First-principles data

Ni5Si in Cmmm by DFT (r2SCAN) -> E_form -0.26 eV per atom